DFT results

crystal  symmetry  theory  ligand-field excitation energy to the ⁴T_1(F) state of cobalt(II) [eV]  Co²⁺ ⁴A_2 → ⁴T_1(P) transition energy [eV]
chalcopyrite ZnSiP2  I-42d  NEVPT2  1.15  2.50
SrCdPF  #129  NEVPT2  0.85  2.31
HgAl2S4  I-4  NEVPT2  0.79  2.37
Ag2HgSiSe2S2  #5  NEVPT2  0.69  2.33